Simulation summary

With vdW-DF3-opt2, we obtain for intermetallic Ru$_{2}$Rh$_{3}$Al$_{5}$ (space group P4/mmm, #123) a near-Fermi-level density of states (DOS, window half-width ≈ 0.2 eV) of 0.322 states/eV per atom.